Calculated properties

reaction of H$_3$PO$_4$ with Ge(OH)$_3$(NH$_2$) in aqueous solution to form NH$_3$ and P(O)(OH)$_2$(OGe(OH)$_3$), undissociated molecules at 1 mol/L in pure water, no explicit solvent | LC-ωPBE-D3(BJ)/SMD//B3LYP-D4 (remark: checked against only a few measurements) | reaction free energy at 25 °C: -14.9 kJ mol⁻¹
the aqueous reaction CH3C(O)OOH + GeH2(OH)(SnH3) → CH3COOH + GeH2(OH)(OSnH3), undissociated molecules at 1 mol/L in pure water, no explicit solvent | ωB97M-V/SMD//B3LYP-D4 (remark: checked against only a few measurements) | reaction free energy at 25 °C: -361.9 kJ mol⁻¹ | electronic energy change of the reaction: -366.1 kJ mol⁻¹
the aqueous reaction CH3C(O)OOH + GeH(OH)(SiH3)2 → CH3COOH + Ge(OH)2(SiH3)2, undissociated molecules at 1 mol/L in pure water, no explicit solvent | DLPNO-CCSD(T)/CBS//B3LYP-D4 plus ωB97M-V/SMD solvation (remark: checked against only a few measurements) | reaction free energy at 25 °C: -383.3 kJ mol⁻¹
the aqueous reaction H2O + Si(OH)3(OSi(OH)2(OSi(OH)3)) → Si(OH)4 + Si(OH)3(OSi(OH)3), undissociated molecules at 1 mol/L in pure water, no explicit solvent | LC-ωPBE-D3(BJ)/SMD//B3LYP-D4 (remark: checked against only a few measurements) | reaction free energy at 25 °C: 8.7 kJ mol⁻¹
the aqueous reaction H2O2 + Zn(OH)(OSn(OH)3)(H2O)2 → Zn(OH)(OOH)(H2O)2 + Sn(OH)4, undissociated molecules at 1 mol/L in pure water, no explicit solvent | ωB97M-V/C-PCM//B3LYP-D4 (remark: checked against only a few measurements) | reaction free energy at 25 °C: 10.0 kJ mol⁻¹
H$_2$O$_2$ + GeH$_2$(SiH$_3$)$_2$ reaction yielding GeH$_2$(OOH)(SiH$_3$) + SiH$_4$ in water, undissociated molecules at 1 mol/L in pure water, no explicit solvent | PBE0-D3(BJ)/SMD//B3LYP-D4 (remark: checked against only a few measurements) | reaction free energy at 25 °C: 19.2 kJ mol⁻¹
H$_3$PO$_4$ + SiH$_2$(OSiH$_3$)$_2$ reaction yielding P(O)(OH)$_2$(OSiH$_2$OSiH$_3$) + SiH$_3$(OH) in water, undissociated molecules at 1 mol/L in pure water, no explicit solvent | LC-ωPBE-D3(BJ)/SMD//B3LYP-D4 (remark: checked against only a few measurements) | reaction free energy at 25 °C: 9.8 kJ mol⁻¹
aqueous reaction HF + H14F2Si10 (SMILES F[Si]1(F)[SiH]2[SiH2][SiH]3[SiH2][SiH]([SiH2]2)[SiH2][SiH]1[SiH2]3) → H15F3Si10 (SMILES F[Si](F)(F)[SiH]1[SiH2][SiH]2[SiH2][SiH2][SiH2][SiH]([SiH2]2)[SiH2]1), undissociated molecules at 1 mol/L in pure water, no explicit solvent | ωB97M-V/SMD//B3LYP-D4 (remark: checked against only a few measurements; the continuum hydrates HF too weakly) | reaction free energy at 25 °C: -110.4 kJ mol⁻¹ | electronic energy change of the reaction: -141.5 kJ mol⁻¹
aqueous reaction H10N6Si4 (SMILES N1[SiH]2N[SiH]3N[SiH]1N[SiH](N2)N3) + H3PO4 → H13N6O4PSi4 (SMILES N[SiH]1N[SiH]2N[SiH](N1)N[SiH](OP(=O)(O)O)N2), undissociated molecules at 1 mol/L in pure water, no explicit solvent | ωB97M-V/C-PCM//B3LYP-D4 (remark: checked against only a few measurements) | reaction free energy at 25 °C: -121.2 kJ mol⁻¹
aqueous-phase reaction between HCl and Ge(OH)$_3$(OGe(OH)$_3$) producing GeCl(OH)$_3$ and Ge(OH)$_4$, undissociated molecules at 1 mol/L in pure water, no explicit solvent | ωB97M-V/C-PCM//B3LYP-D4 (remark: checked against only a few measurements) | reaction free energy at 25 °C: -25.5 kJ mol⁻¹
NH$_2$OH + Ga(OH)$_2$(NHGa(OH)$_2$(H$_2$O))(H$_2$O) = Ga(OH)$_2$(ONH$_2$)(H$_2$O) + Ga(OH)$_2$(NH$_2$)(H$_2$O) (aqueous, left to right), undissociated molecules at 1 mol/L in pure water, no explicit solvent | DLPNO-CCSD(T)/CBS//B3LYP-D4 plus ωB97M-V/SMD solvation (remark: checked against only a few measurements) | reaction free energy at 25 °C: -36.1 kJ mol⁻¹
SiF$_2$(OSiH$_3$)$_2$ + H$_2$O$_2$ reaction yielding SiF$_2$(OOH)(OSiH$_3$) + SiH$_3$(OH) in water, undissociated molecules at 1 mol/L in pure water, no explicit solvent | ωB97M-V/SMD//B3LYP-D4 (remark: checked against only a few measurements) | reaction free energy at 25 °C: 41.7 kJ mol⁻¹ | electronic energy change of the reaction: 39.7 kJ mol⁻¹
aqueous-phase reaction between H$_2$O and Zr(OH)$_3$(OZrF(OH)$_2$) producing ZrF(OH)$_3$ and Zr(OH)$_4$, undissociated molecules at 1 mol/L in pure water, no explicit solvent | r²SCAN-D4/SMD//B3LYP-D4 (remark: checked against only a few measurements) | reaction free energy at 25 °C: 8.3 kJ mol⁻¹
SiH(OH)(CH$_3$)(SiH$_3$) + HF reaction yielding SiF(OH)(CH$_3$)(SiH$_3$) + H$_2$ in water, undissociated molecules at 1 mol/L in pure water, no explicit solvent | ωB97M-V/SMD//B3LYP-D4 (remark: checked against only a few measurements; the continuum hydrates HF too weakly) | reaction free energy at 25 °C: -121.9 kJ mol⁻¹ | electronic energy change of the reaction: -118.5 kJ mol⁻¹
Si(OH)$_2$(CH$_3$)$_2$ + HF reaction yielding SiF(OH)(CH$_3$)$_2$ + H$_2$O in water, undissociated molecules at 1 mol/L in pure water, no explicit solvent | DLPNO-CCSD(T)/CBS//B3LYP-D4 plus ωB97M-V/SMD solvation (remark: checked against only a few measurements; the continuum hydrates HF too weakly) | reaction free energy at 25 °C: -42.2 kJ mol⁻¹
aqueous reaction Si(OCH3)3(CH=CH2) + H2O → Si(OH)(OCH3)2(CH=CH2) + CH3OH, undissociated molecules at 1 mol/L in pure water, no explicit solvent | ωB97M-V/C-PCM//B3LYP-D4 (remark: checked against only a few measurements) | reaction free energy at 25 °C: -9.4 kJ mol⁻¹
the aqueous reaction H3PO4 + GeCl(OH)3 → HCl + P(O)(OH)2(OGe(OH)3), undissociated molecules at 1 mol/L in pure water, no explicit solvent | r²SCAN-D4/SMD//B3LYP-D4 (remark: checked against only a few measurements) | reaction free energy at 25 °C: 34.8 kJ mol⁻¹
H$_2$O + Si(OH)(SiH$_3$)$_3$ reaction yielding Si(OH)$_2$(SiH$_3$)$_2$ + SiH$_4$ in water, undissociated molecules at 1 mol/L in pure water, no explicit solvent | r²SCAN-D4/SMD//B3LYP-D4 (remark: checked against only a few measurements) | reaction free energy at 25 °C: -91.1 kJ mol⁻¹
the aqueous reaction HF + SiF(OH)(SiH3)2 → SiF2(OH)(SiH3) + SiH4, undissociated molecules at 1 mol/L in pure water, no explicit solvent | ωB97M-V/SMD//B3LYP-D4 (remark: checked against only a few measurements; the continuum hydrates HF too weakly) | reaction free energy at 25 °C: -162.2 kJ mol⁻¹ | electronic energy change of the reaction: -154.2 kJ mol⁻¹
aqueous reaction HF + [Si(OH)3(OAl(OH)3)]⁻ → SiF(OH)3 + [Al(OH)4]⁻, undissociated molecules at 1 mol/L in pure water, no explicit solvent | DLPNO-CCSD(T)/CBS//B3LYP-D4 plus ωB97M-V/SMD solvation (remark: checked against only a few measurements; the continuum hydrates HF too weakly; continuum solvation is poor at so high a charge) | reaction free energy at 25 °C: -10.2 kJ mol⁻¹
HCl + Y(OH)$_2$(OY(OH)$_2$(H$_2$O))(H$_2$O) = YCl(OH)$_2$(H$_2$O) + Y(OH)$_3$(H$_2$O) (aqueous, left to right), undissociated molecules at 1 mol/L in pure water, no explicit solvent | DLPNO-CCSD(T)/CBS//B3LYP-D4 plus ωB97M-V/SMD solvation (remark: checked against only a few measurements) | reaction free energy at 25 °C: -44.8 kJ mol⁻¹
H$_2$O$_2$ + SiH(GeH$_3$)$_2$(SiH$_3$) reaction yielding H$_2$O + SiH(GeH$_3$)$_2$(OSiH$_3$) in water, undissociated molecules at 1 mol/L in pure water, no explicit solvent | ωB97M-V/SMD//B3LYP-D4 (remark: checked against only a few measurements) | reaction free energy at 25 °C: -481.2 kJ mol⁻¹ | electronic energy change of the reaction: -496.5 kJ mol⁻¹
the aqueous reaction Si(NH2)3(OSiF3) + H2O → Si(OH)(NH2)3 + SiF3(OH), undissociated molecules at 1 mol/L in pure water, no explicit solvent | PBE0-D3(BJ)/SMD//B3LYP-D4 (remark: checked against only a few measurements) | reaction free energy at 25 °C: 10.7 kJ mol⁻¹
Si(NH$_2$)$_3$(NHCH$_3$) + H$_2$O reaction yielding CH$_3$(NH$_2$) + Si(OH)(NH$_2$)$_3$ in water, undissociated molecules at 1 mol/L in pure water, no explicit solvent | DLPNO-CCSD(T)/CBS//B3LYP-D4 plus ωB97M-V/SMD solvation (remark: checked against only a few measurements) | reaction free energy at 25 °C: -56.0 kJ mol⁻¹